DFT results

Q: What does DFT-r2SCAN give for an In atom (bonded to 4 O; to 5 O without the defect; 3.78 Å from the defect) at an O vacancy holding one H (charge -1; as H on metal; the missing O was bonded to 1 In, 1 Ga and 2 Zn; nearest metals Ga at 1.7 Å, Zn at 1.9 Å, In at 2.4 Å, Zn at 2.5 Å and Ga at 3.5 Å) in amorphous InGaZnO4 (cooled at 3 K/ps) (remark: such values missed their lab check, which had only other elements; a learned potential made the glass; it may ionize in a larger cell; metals trap two of the electrons, and in HSE06 such forms are almost never as stable as charge +1)?
A: The quadrupole coupling constant C_Q of ¹¹⁵In is 191 MHz and the EFG tensor asymmetry is 0.17.

Q: What does HSE06 on r2SCAN geometries give for an In atom (bonded to 6 O; 3.41 Å from the defect) at interstitial H (charge -1; as a hydroxyl; nearest metals Ga at 2.4 Å, In at 2.8 Å, In at 3.0 Å, In at 3.1 Å and In at 3.1 Å) in amorphous In-Ga-Zn oxide (In:Ga:Zn = 10:1:1) (remark: such values missed their lab check, which had only other elements; a learned potential made the glass; metals trap two of the electrons, and in HSE06 such forms are almost never as stable as charge +1; includes a lasting rearrangement of the glass)?
A: The quadrupole coupling constant C_Q of ¹¹⁵In is -149 MHz.